Calculated properties

HSE06@PBE predicts that ordered Ga<sub>0.75</sub>Al<sub>0.25</sub>N (space group P-4m2) has a computed band gap of 3.6 eV. Experimentally, Ga0.75Al0.25N (alloy, amorphous) has an optical gap of 4.1 eV (film, from transmission cutoff near 300 nm, UV-visible transmission).
DFT-PBE gives AuIn2 (space group I4/mmm) (on the lattice of CuIn2) a mean distance to the nearest neighbour of 2.959 Å and a mean distance from the Au site to its 12 nearest neighbours of 3.034 Å.
DFT-PBE gives Ge<sub>6</sub>SSe<sub>5</sub> (space group P2/m) a volume of 22 Å³ per atom.
GLLB-SC predicts that ordered Hf<sub>0.5</sub>Zr<sub>0.5</sub>O<sub>2</sub> (space group Pc) (+3% isotropic strain within the (001) plane) (remark: doubtful) has a mean electron mass of 1.79 electron masses.